We ran r2SCAN ΔSCF on a hydroxyl's O at an O vacancy holding two H (charge +2) in amorphous In-Ga mixed oxide with a molar In-to-Ga ratio of 1:5 (remark: a learned potential made the glass; some sites include a lasting rearrangement of the glass) and found that its O 1s ΔBE spread (1σ over 9 sites) is 0.46 eV.
We ran r2SCAN ΔSCF on the O atom (of those within 4 Å) whose 1s level changes most at an O vacancy (charge +2) in amorphous indium gallium zinc oxide with an atomic ratio of In:Ga:Zn = 1:3:6 (remark: not checked against measurements; a learned potential made the glass; some sites aren't minima in HSE06; most sites include a lasting rearrangement of the glass) and found that its O 1s ΔBE spread (1σ over 37 sites) is 0.53 eV.